Within transition-state theory on r2SCAN+rVV10, the reaction Hacac → acac* + H* (by O-H scission, opening one of the surface's Si-O bonds; Hacac = acetylacetone (enol)) on methylated a-SiO2 slab modeling SiOCH, bearing 2.8 Si-CH3 groups and 1.4 OH groups per nm² (1.45 nm² supercell, gas pressure 10 Pa) (remark: this method missed its lab check on sticking probabilities; a lower path may exist; one patch of a glass that a learned potential made; the slab may have a lower form; with estimated vibrations) is found to have a log10 of the net rate per site in s⁻¹ at 150 °C, for this reaction in the absence of competing ones of -12.4, a log10 of the net rate per site in s⁻¹ at 250 °C, for this reaction in the absence of competing ones of -10.3, a log10 of the net rate per site in s⁻¹ at 350 °C, for this reaction in the absence of competing ones of -8.8 and a log10 of the net rate per site in s⁻¹ at 450 °C, for this reaction in the absence of competing ones of -8.0.
Within transition-state theory on rev-vdW-DF2//r2SCAN+rVV10, the reaction N-H* + MoO2Cl2 → N-MoO2Cl* + HCl at a full inhibitor layer of 1,2-ethanedithiol (bound by ethanedithiol + NH2* → C2H5S2* + NH3; 3.4 per nm²) on a-Si3N4 surface bearing 4.3 NH2 groups and 4.3 NH groups per nm² (1.16 nm² supercell, gas pressure 10 Pa) (remark: not checked against measurements; its edge-sharing tetrahedra may be unusually reactive; one patch of a glass that a learned potential made; the reference layer relaxed to a lower form; the slab has a lower form; with estimated vibrations) is found to have a log10 of the net rate per site in s⁻¹ at 250 °C, for this reaction in the absence of competing ones of -8.5, a log10 of the net rate per site in s⁻¹ at 400 °C, for this reaction in the absence of competing ones of -6.8 and a log10 of the net rate per site in s⁻¹ at 550 °C, for this reaction in the absence of competing ones of -5.6.
Within transition-state theory on optB88-vdW//r2SCAN+rVV10, the reaction [C4H9S]* + AlCl3 → Cl* + [C4H9S]AlCl2* at a full inhibitor layer of butanethiol (bound by BuSH → C4H9S* + ½ H2; 5.7 per nm²), less one molecule per cell, on clean (0001) facet of Ru (1.57 nm² supercell, gas pressure 10 Pa) (remark: not checked against measurements; a higher saddle may lie on the way; an unconfirmed saddle; the product can fall back, so it assumes a further step that takes 1 s; the separated products may be too high; with estimated vibrations) is found to have a log10 of the net rate per site in s⁻¹ at 150 °C, for this reaction in the absence of competing ones of -7.5, a log10 of the net rate per site in s⁻¹ at 250 °C, for this reaction in the absence of competing ones of -6.1 and a log10 of the net rate per site in s⁻¹ at 350 °C, for this reaction in the absence of competing ones of -5.1.
Within transition-state theory on rev-vdW-DF2//r2SCAN+rVV10, the reaction C6H13S* + H2O → HexSH + OH* at a full inhibitor layer of hexanethiol (bound by HexSH → C6H13S* + ½ H2; 6.1 per nm²) on clean (111) facet of Cu (1.48 nm² supercell, gas pressure 10 Pa) (remark: r2SCAN+rVV10 missed its lab check on layers' densities and losses; a higher saddle may lie on the way) is found to have a log10 of the net rate per site in s⁻¹ at 150 °C, for this reaction in the absence of competing ones of -13.7, a log10 of the net rate per site in s⁻¹ at 250 °C, for this reaction in the absence of competing ones of -11.0, a log10 of the net rate per site in s⁻¹ at 350 °C, for this reaction in the absence of competing ones of -9.1 and a log10 of the net rate per site in s⁻¹ at 450 °C, for this reaction in the absence of competing ones of -7.7.